DFT results

## clean Ru(0001) surface, dimethylbis(methylcyclopentadienyl)hafnium adsorbed, 1.57 nm² supercell
r2SCAN+rVV10 results
remark: the adsorbed molecule has a nearly broken bond
closest approach of the molecule's Hf to any surface Ru atom: 2.60 Å
closest approach of the molecule's C to any surface Ru atom: 2.16 Å
percentage elongation of the most stretched Hf-C bond of the adsorbate: 60 %
net charge of the adsorbed molecule by Bader charge analysis: -0.12 e